Calculated properties

elemental silicon, Pt<sub>Si</sub>, charge +1, spin 1/2, about C3v symmetry, nucleus: Si with 4 Si at 2.35 to 2.36 Å, 3.8 Å from the atom with the most spin, mean of 3 alike by PBEsol on HSE06 geometries -> N↑ − N↓ in the atom's Voronoi cell 0.028 electrons
4H-carborundum [P6<sub>3</sub>mc], Ta<sub>i</sub>, 4H polytype, charge 0, spin 1/2, about C3v symmetry, nucleus: Si with 4 C at 1.86 to 2.00 Å and 1 Ta at 2.47 Å, 2.47 Å from the atom with the most spin, mean of 3 alike by DD-PBE0 on HSE06 geometries -> N↑ − N↓ in the atom's Voronoi cell 0.047 electrons
baddeleyite-type hafnium dioxide, nearest-neighbor C<sub>O</sub>–Si<sub>Hf</sub> pair, charge +3, spin 1/2, on the O site with 3 Hf at a mean 2.08 Å, about C1 symmetry, nucleus: Hf with 7 O at 2.04 to 2.42 Å, 3.2 Å from the atom with the most spin by HSE06 -> N↑ − N↓ in the atom's Voronoi cell 0.014 electrons, site-projected net spin of s character (PAW sphere) 0.001 electrons, integrated p spin density inside the atomic PAW sphere 0.002 electrons, N<sub>d</sub>↑ − N<sub>d</sub>↓ in the atom's PAW sphere 0.011 electrons